First-principles data

amorphous Al2O3 on β-Ga2O3(-201), O atom (bonded to 3 Al at 1.80 to 1.88 Å; 2.5 Å from the defect's centre; 1.9 Å into the amorphous Al2O3 from the interface) at an O vacancy (charge 0; 1.0 Å into the amorphous Al2O3 from the interface) in a stack / r2SCAN ΔSCF on HSE06 geometries (remark: atoms' shifts narrowly missed their lab check; one small model of the interface; the glass has partly ordered; includes this model's interface dipole) / core-level O 1s binding-energy shift relative to the mean line inside the β-Ga2O3 without the defect 0.11 eV
a-InGaZnO (In:Ga:Zn = 2:3:1), O atom (neighbours Ga at 1.80 Å (which has 4 O), Ga at 1.85 Å (4 O), In at 2.28 Å (5 O); 3.38 Å from the defect) at an O vacancy (charge +2; the missing O was bonded to 1 In and 2 Ga; nearest metals Ga at 2.4 Å, In at 2.5 Å, Ga at 3.4 Å, In at 3.4 Å and Ga at 3.4 Å) / r2SCAN ΔSCF (remark: not checked against measurements; a learned potential made the glass; includes a lasting rearrangement of the glass; without the cell's charged background, about 0.2 eV higher per unit of positive charge) / O 1s XPS binding energy shift vs. the mean over O atoms in the defect-free film -0.14 eV
a-InGaZnO (In:Ga:Zn = 5:1:3), O atom (of a hydroxyl; neighbours Zn at 2.10 Å (which has 5 O), In at 2.16 Å (6 O), In at 2.23 Å (5 O); H at 0.977 Å; 0.98 Å from the defect) at interstitial H (charge +1; as a hydroxyl; nearest metals Zn at 2.4 Å, Zn at 2.5 Å, Zn at 2.5 Å, In at 2.6 Å and In at 2.7 Å) / HSE06 ΔSCF on r2SCAN geometries (remark: a learned potential made the glass; the structure isn't a minimum in HSE06; includes a lasting rearrangement of the glass; without the cell's charged background, about 0.2 eV higher per unit of positive charge) / O 1s XPS binding energy shift vs. the mean over O atoms in the defect-free film 1.68 eV
cubic Sc2O3, Zr substitutional on Sc (Zr_Sc), charge +1, on the Sc site with 6 O at 2.08 to 2.16 Å, atom: O with 1 Zr at 2.08 Å and 3 Sc at 2.12 to 2.20 Å, 2.1 Å from the defect / PBEsol ΔSCF on r2SCAN geometries (remark: such values missed their lab check) / O 1s core-electron binding energy shift (ΔCEBE) relative to the pristine lattice 0.58 eV
amorphous In-Ga-Zn oxide (In:Ga:Zn = 1:1:4), O atom (neighbours Ga at 1.85 Å (which has 4 O), Zn at 1.93 Å (5 O), Zn at 1.93 Å (4 O)), defect-free, quenched sample 5 / LAK ΔSCF on r2SCAN geometries (remark: not checked against measurements; a learned potential made the glass) / O 1s XPS binding energy shift vs. the mean over O atoms in the defect-free film 0.15 eV
monoclinic HfO2 (space group #14), Al substitutional on Hf complexed with a La substitutional on Hf (Al_Hf–La_Hf), charge -2, atom: O with 1 Al at 1.83 Å, 1 Hf at 2.06 Å and 1 La at 2.30 Å, 1.8 Å from the defect / HSE06 ΔSCF on r2SCAN geometries (remark: such values missed their lab check) / O 1s XPS chemical shift vs. the equivalent site in the defect-free crystal -1.06 eV / O 1s XPS chemical shift vs. the mean of all oxygen sites in the defect-free crystal -1.32 eV
SiO2/4H-SiC(11-20), O atom (bonded to 3 Si at 1.79 to 1.84 Å; 0.3 Å from the defect's centre; 1.0 Å into the 4H-SiC from the interface) at a C vacancy (charge +2; 0.8 Å into the 4H-SiC from the interface) in a stack / PBEsol ΔSCF on HSE06 geometries (remark: atoms' shifts narrowly missed their lab check; one small model of the interface; atoms move off their sites; includes this model's interface dipole) / O 1s CLS vs. mean BE inside defect-free a-SiO2 1.67 eV / initial-state contribution to the O 1s core-level shift relative to the mean line position inside defect-free amorphous SiO2 3.06 eV / core-hole relaxation contribution to the O 1s chemical shift vs. the defect-free a-SiO2 interior average -1.39 eV
a-InGaZnO (In:Ga:Zn = 3:1:1), O atom (neighbours Ga at 1.84 Å (which has 4 O), Ga at 1.86 Å (4 O), In at 2.13 Å (5 O); 2.41 Å from the defect) at an O vacancy (charge +2; the missing O was bonded to 2 In and 1 Ga; nearest metals Ga at 2.1 Å, In at 2.2 Å, In at 2.3 Å, In at 3.1 Å and Zn at 3.4 Å) / LAK ΔSCF on r2SCAN geometries (remark: not checked against measurements; a learned potential made the glass; without the cell's charged background, about 0.2 eV higher per unit of positive charge) / O 1s XPS binding energy shift vs. the mean over O atoms in the defect-free film 0.63 eV
SiO2(101) (α-cristobalite, single SiOH: 4.9 nm⁻²), O atom (in C9H17N2O3Zr; bonded to 2 O) of the adsorbed product of the step O-Zr(C5H5)(NMe2)2* + O3 → O-Zr(NMe2)2(C5H5O3)* (earlier: ZrCp(NMe2)3 binds at O-H and loses NMe2 as HNMe2), coverage 0.61 × 10¹⁴ cm⁻² / HSE06 ΔSCF on r2SCAN+rVV10 geometries (remark: not checked against measurements; the product may have lower forms; less sure, as electrons probably drifted into a level that the hole pulls down) / oxygen 1s core-level binding-energy shift relative to O bonded to 2 O in gaseous O3 -7.01 eV
clean (010) surface of β-Ga2O3, O atom (bonded to H and C; donating an H bond to O) of intact adsorbed HCOOH, coverage 0.73 × 10¹⁴ cm⁻² / HSE06 ΔSCF on r2SCAN+rVV10 geometries (remark: not checked against measurements; the surface is metastable, as it has a lower form; at best metastable, as a reacted form is lower; a bond of the surface opens) / XPS chemical shift of O 1s vs. O bonded to H and C in the free HCOOH molecule -2.98 eV
hydroxylated wurtzite ZnO(0001), with 5.6 bridging OH per nm², O atom (in HO2; bonded to H and O, and to Zn of the surface; accepting an H bond from O, donating an H bond to O) of reacted H2O2 (split into HO2 (on Zn) and H (on O)), coverage 0.92 per nm² / HSE06 ΔSCF on r2SCAN+rVV10 geometries (remark: not checked against measurements; the slab has an unscreened polarization field; other products may be lower) / BE(O 1s) − BE(O 1s of O bonded to H and O in gaseous H2O2) -5.33 eV
sinoite (Si2N2O), Ge substitutional on Si (Ge_Si), charge -2, atom: O with 1 Si at 1.60 Å and 1 Ge at 1.83 Å, 1.8 Å from the defect / HSE06 ΔSCF on r2SCAN geometries (remark: such values missed their lab check; metastable, as the same atoms form a lower defect) / O 1s core-electron binding energy shift (ΔCEBE) relative to the pristine lattice -2.96 eV
amorphous Ga-Zn oxide (Ga:Zn = 5:1), O atom (of a hydroxyl; neighbours Ga at 2.03 Å (which has 5 O), Zn at 2.09 Å (5 O), Ga at 2.10 Å (4 O); H at 1.009 Å; 1.01 Å from the defect) at interstitial H (charge -1; as a hydroxyl; nearest metals Ga at 2.3 Å, Ga at 2.4 Å, Ga at 2.4 Å, Zn at 2.7 Å and Ga at 3.1 Å) / HSE06 ΔSCF on r2SCAN geometries (remark: a learned potential made the glass; metals trap two of the electrons; includes a lasting rearrangement of the glass; without the cell's charged background, about 0.2 eV higher per unit of positive charge) / O 1s XPS binding energy shift vs. the mean over O atoms in the defect-free film 0.79 eV
SiO2/Si(110), O atom (bonded to 1 B at 1.36 Å and 1 Si at 1.63 Å with an angle of 141°; bonded to the added B; 1.7 Å into the amorphous SiO2 from the interface) at a Si dangling bond (backed by two O and one Si) with B in place of the Si (charge 0; 1.0 Å into the amorphous SiO2 from the interface) in a stack / r2SCAN ΔSCF on HSE06 geometries (remark: atoms' shifts narrowly missed their lab check; one small model of the interface) / O 1s CLS vs. mean BE inside defect-free a-SiO2 -0.37 eV
hydroxyl-covered hexagonal La2O3(0001) bearing 10.0 OH groups per square nanometer, O atom (in CH4AlO; bonded to H and Al, and to La of the surface; accepting 2 H bonds from O) of the adsorbed product of the step O-AlMe2* + H2O → O-AlMe(OH)* + CH4 (earlier: AlMe3 monomer binds at O-H and loses Me as CH4), coverage 0.83 × 10¹⁴ cm⁻² / r2SCAN ΔSCF on r2SCAN+rVV10 geometries (remark: not checked against measurements; one of several forms of this termination; the surface is metastable, as it has a lower form; the product may have lower forms; a little less sure, as it converged slowly) / O 1s XPS peak shift in binding energy, referenced to O with 2 bonded H neighbours in H2O vapour -3.98 eV / final-state contribution to the O 1s core-level shift relative to O bonded to 2 H in gas-phase H2O -2.67 eV
amorphous indium gallium oxide with an atomic In:Ga ratio of 1:2, O atom (neighbours In at 2.11 Å (which has 5 O), Ga at 2.14 Å (5 O), In at 2.18 Å (6 O), In at 2.19 Å (5 O)), undefected host, quenched structure no. 5 / LAK ΔSCF on r2SCAN geometries (remark: not checked against measurements; a learned potential made the glass) / O 1s XPS binding energy shift vs. the mean over O atoms in the defect-free film 0.02 eV
non-crystalline Si3N4 functionalized with NH2 at 4.3 groups/nm² and NH at 4.3 groups/nm², O atom (in a molecule with no bond to the surface; bonded to H and C; donating an H bond to N) of intact adsorbed iPrOH, coverage 0.86 × 10¹⁴ cm⁻² / r2SCAN ΔSCF on r2SCAN+rVV10 geometries (remark: not checked against measurements; one small patch, and a learned potential made the glass; the surface is metastable, as it has a lower form) / O 1s BE shift vs. O bound to H and C in IPA vapor -2.29 eV / initial-state part of the O 1s shift (relative to O bonded to H and C in gaseous iPrOH) -0.63 eV / final-state (screening) part of the O 1s shift (relative to O bonded to H and C in gaseous iPrOH) -1.66 eV
non-crystalline InGaZnO4, hydroxyl's O at interstitial H (charge +1) / r2SCAN ΔSCF (remark: a learned potential made the glass; without the cell's charged background, about 0.2 eV higher per unit of positive charge; some sites aren't minima in HSE06; some sites include a lasting rearrangement of the glass) / mean O 1s core-level binding-energy shift over 66 sites (relative to the O mean in the defect-free film) 1.40 eV / O 1s chemical shift with respect to the average O 1s binding energy in the defect-free film, lowest of 66 sites 0.44 eV / O 1s core-level binding energy shift relative to the O average in the defect-free film (maximum over 66 sites) 2.35 eV / mean O 1s binding energy of the 4 sites bound to 2 In minus that of all O atoms in the defect-free film 0.68 eV
GeO2 on Ge(001), O atom (bonded to 1 H at 0.96 Å and 1 Ge at 1.74 Å with an angle of 117°; bonded to the added H; 1.9 Å into the amorphous GeO2 from the interface) at interstitial H (charge 0; spin moment 1 μB; 2.4 Å into the amorphous GeO2 from the interface) in a stack / HSE06 ΔSCF (remark: atoms' shifts narrowly missed their lab check; one small model of the interface; the mean of any spin-split line; the H stays a proton, with its electrons on the stack's own atoms) / O 1s CLS vs. mean BE inside defect-free a-GeO2 0.60 eV
a-InGaZnO (In:Ga:Zn = 3:2:1), O atom (of a hydroxyl; neighbours Zn at 2.01 Å (which has 4 O), Ga at 2.03 Å (5 O), Zn at 2.12 Å (4 O); H at 0.992 Å; 0.99 Å from the defect) at interstitial H (charge +1; as a hydroxyl; nearest metals Ga at 2.4 Å, Zn at 2.4 Å, Zn at 2.6 Å, In at 2.6 Å and In at 2.7 Å) / LAK ΔSCF on r2SCAN geometries (remark: a learned potential made the glass; without the cell's charged background, about 0.2 eV higher per unit of positive charge) / O 1s XPS binding energy shift vs. the mean over O atoms in the defect-free film 0.99 eV
amorphous In-Ga-Zn oxide (In:Ga:Zn = 1:3:6), O atom (of a hydroxyl; neighbours Zn at 1.98 Å (which has 4 O), Zn at 2.05 Å (4 O), Zn at 2.08 Å (4 O); H at 0.997 Å; 1.0 Å from the defect) at interstitial H (charge +1; as a hydroxyl; nearest metals Zn at 2.4 Å, Zn at 2.4 Å, Zn at 2.5 Å, Ga at 2.6 Å and Zn at 2.6 Å) / HSE06 ΔSCF on r2SCAN geometries (remark: a learned potential made the glass; without the cell's charged background, about 0.2 eV higher per unit of positive charge) / O 1s XPS binding energy shift vs. the mean over O atoms in the defect-free film 1.17 eV
amorphous InGa3Zn2O8 capped with amorphous HfO2, O atom (bonded to 1 H at 0.97 Å and 2 Hf at 2.15 to 2.18 Å; bonded to the added H; 0.1 Å into the amorphous InGa3Zn2O8 from the interface) at an O vacancy with added 2 H (charge +4; 1.0 Å into the amorphous HfO2 from the interface) in a stack / HSE06 ΔSCF (remark: atoms' shifts narrowly missed their lab check; one small model of the interface; includes a wider rearrangement of the stack; the passivant doesn't stay bonded at the defect) / O 1s core-level shift (CLS) referenced to the same atom in the defect-free cell 2.63 eV
pristine Pd(111), O atom (bonded to C; O-C 1.14 Å; one of 3 alike) of intact adsorbed Mo(CO)6, coverage 0.95 × 10¹⁴ cm⁻² / r2SCAN ΔSCF on r2SCAN+rVV10 geometries (remark: not checked against measurements; at best metastable, as a reacted form is lower; a charge-transfer final state, so the main line may lie higher) / core-level shift (CLS) of O 1s, after addition of the surface's pre-adsorption work function, with respect to O bound to C in the free hexacarbonylmolybdenum(0) molecule -2.12 eV / final-state (screening) part of the O 1s shift (relative to O bonded to C in gaseous hexacarbonylmolybdenum, after adding the adsorbate-free surface's work function) -2.17 eV
amorphous SiO2 capped with amorphous Al2O3, O atom (bonded to 1 H at 0.96 Å and 2 Al at 1.80 to 1.88 Å; bonded to the added H; 3.0 Å into the amorphous Al2O3 from the interface) at an O vacancy with added 2 H (charge +4; 2.4 Å into the amorphous Al2O3 from the interface) in a stack / HSE06 ΔSCF (remark: atoms' shifts narrowly missed their lab check; one small model of the interface; includes a wider rearrangement of the stack; an unsure alignment; atoms move off their sites; the passivant doesn't stay bonded at the defect) / O 1s CLS vs. mean BE inside defect-free a-Al2O3 3.79 eV
cubic Y2O3 (space group #206), Al substitutional on Y complexed with a Zr substitutional on Y (Al_Y–Zr_Y), charge -1, on the Y site with 6 O at 2.25 to 2.33 Å, atom: O with 1 Al at 1.86 Å, 1 Zr at 2.23 Å and 2 Y at 2.34 to 2.45 Å, 1.9 Å from the defect / HSE06 ΔSCF on r2SCAN geometries (remark: such values missed their lab check) / O 1s core-electron binding energy shift (ΔCEBE) relative to the pristine lattice 0.11 eV
a-InGaZnO (In:Ga:Zn = 1:2:1), O atom (neighbours Ga at 1.80 Å (which has 5 O), In at 2.13 Å (5 O), In at 2.25 Å (4 O); 3.41 Å from the defect) at an O vacancy with one H 3.9 Å away (charge -1; as H on metal; the missing O was bonded to 2 Ga and 1 Zn; the metals nearest to the vacant site are Ga at 1.3 Å, Ga at 2.1 Å, In at 2.1 Å, Ga at 3.3 Å and Ga at 3.4 Å) / HSE06 ΔSCF on r2SCAN geometries (remark: not checked against measurements; a learned potential made the glass; metals trap two of the electrons, and in HSE06 such forms are almost never as stable as charge +1; without the cell's charged background, about 0.2 eV higher per unit of positive charge) / O 1s XPS binding energy shift vs. the mean over O atoms in the defect-free film -1.03 eV
amorphous indium gallium oxide with an atomic In:Ga ratio of 1:5, O atom (neighbours Ga at 1.90 Å (which has 4 O), Ga at 1.91 Å (4 O), In at 2.12 Å (5 O); 2.14 Å from the defect) at an O vacancy holding one H (charge +1; as H on metal; the missing O was bonded to 1 In and 2 Ga; nearest metals Ga at 1.7 Å, Ga at 1.8 Å, In at 2.6 Å, Ga at 3.3 Å and In at 3.7 Å) / r2SCAN ΔSCF (remark: not checked against measurements; a learned potential made the glass; without the cell's charged background, about 0.2 eV higher per unit of positive charge) / O 1s XPS binding energy shift vs. the mean over O atoms in the defect-free film 0.27 eV
amorphous indium zinc oxide with an atomic In:Zn ratio of 2:1, O atom (of a hydroxyl; neighbours Zn at 1.99 Å (which has 4 O), In at 2.30 Å (6 O), In at 2.46 Å (6 O); H at 0.983 Å; 0.98 Å from the defect) at interstitial H (charge +1; as a hydroxyl; nearest metals Zn at 2.4 Å, Zn at 2.6 Å, In at 2.7 Å, In at 2.9 Å and In at 2.9 Å) / r2SCAN ΔSCF (remark: a learned potential made the glass; without the cell's charged background, about 0.2 eV higher per unit of positive charge) / O 1s XPS binding energy shift vs. the mean over O atoms in the defect-free film 1.82 eV
HfZrO4 (space group Pc), La on Hf's site next to W on Hf's site, polar orthorhombic phase, Hf and Zr in alternate (001) planes, charge +1, atom: O with 1 W at 1.81 Å, 1 Zr at 2.34 Å and 1 La at 2.49 Å, 1.8 Å from the defect / r2SCAN ΔSCF (remark: such values missed their lab check) / O 1s XPS chemical shift vs. the equivalent site in the defect-free crystal 1.18 eV / O 1s XPS chemical shift vs. the mean of all oxygen sites in the defect-free crystal 0.96 eV / initial-state contribution to the O 1s core-level shift relative to the same site in the perfect crystal 1.59 eV / core-hole screening component of the oxygen 1s XPS chemical shift vs. the same crystallographic site in the defect-free crystal -0.41 eV
amorphous gallium zinc oxide with an atomic Ga:Zn ratio of 1:1, O atom (neighbours Ga at 1.86 Å (which has 4 O), Ga at 1.98 Å (5 O), Zn at 2.01 Å (4 O), Zn at 2.18 Å (5 O); 3.94 Å from the defect) at interstitial H (charge -1; as H on metal; nearest metals Zn at 1.6 Å, Zn at 1.7 Å, Ga at 3.2 Å, Ga at 3.2 Å and Ga at 3.5 Å) / LAK ΔSCF on r2SCAN geometries (remark: not checked against measurements; a learned potential made the glass; usually not the lowest form at this charge; includes a lasting rearrangement of the glass; without the cell's charged background, about 0.2 eV higher per unit of positive charge) / O 1s XPS binding energy shift vs. the mean over O atoms in the defect-free film -0.07 eV
pristine Mo(110), O atom (bonded to C, and to Mo of the surface; one of 2 alike) of intact adsorbed dicobalt hexacarbonyl tert-butylacetylene, coverage 0.65 × 10¹⁴ cm⁻² / PBEsol ΔSCF on r2SCAN+rVV10 geometries (remark: not checked against measurements; partly dissociated, with a bond stretched by over 18%) / ΔE_B(O 1s) + Φ(adsorbate-free surface), relative to gaseous Co2(CO)6(HC≡CtBu), O bonded to C -3.92 eV
amorphous SiO2 capped with amorphous ZrO2, O atom (bonded to 1 Si at 1.64 Å and 2 Zr at 2.13 to 2.23 Å; 4.9 Å from the defect's centre; 0.1 Å into the amorphous ZrO2 from the interface) at an O vacancy (charge +1; spin moment 1 μB; 2.8 Å into the amorphous ZrO2 from the interface) in a stack / r2SCAN ΔSCF on HSE06 geometries (remark: atoms' shifts narrowly missed their lab check; one small model of the interface; the mean of any spin-split line; includes a wider rearrangement of the stack; atoms move off their sites) / O 1s core-level shift (CLS) referenced to the same atom in the defect-free cell 0.83 eV